First-principles data

Ge on Al's site next to Hf on Al's site in wurtzite AlN (P63mc) (charge +1, spin 1/2, about C1 symmetry, nucleus: Al with 4 N at 1.87 to 1.90 Å, 3.15 Å from the atom with the most spin) was studied in DFT-HSE06 (remark: this charge is never the stable one), where its ²⁷Al nuclear quadrupole coupling constant (NQCC) equals -2.80 MHz, its electric field gradient asymmetry parameter equals 0.32, its spin density integrated over the atom's Voronoi cell equals 0.010 electrons, its net s-electron spin within the atom's projector augmented-wave sphere equals 0.002 electrons, its integrated p spin density inside the atomic PAW sphere equals 0.003 electrons and its integrated d spin density inside the atomic PAW sphere equals 0.002 electrons.
Within DD-PBE0 on HSE06 geometries, interstitial Rh in α-Al2O3 (R-3c) (charge +2, spin 1/2, about Ci symmetry, nucleus: Al with 6 O at 1.81 to 2.08 Å, 2.86 Å from the atom with the most spin, mean of 2 alike) is found to have a ²⁷Al nuclear quadrupole coupling constant (NQCC) of -2.50 MHz and a spin density integrated over the atom's Voronoi cell of -0.002 electrons.